## monoclinic Ca₂AlGeP (P2₁/m, #11)
r2SCAN results
volume per atom: 23.8 Å3/atom